DFT results

When CdPb4TeSSe3 (Pm, #6) is calculated with HSE06 (remark: doubtful: it includes the strain energy of another functional's geometry), the E_mix (ref. Pb4CdS2Se3 and Pb4CdTe2Se3, both R3m) is 8.963 meV per atom. When Pb8Cd2Te3SSe6 (Pm) is calculated with HSE06 (remark: doubtful: it includes the strain energy of another functional's geometry), the E_mix (ref. Pb4CdS2Se3 and Pb4CdTe2Se3, both R3m) is 4.220 meV per atom.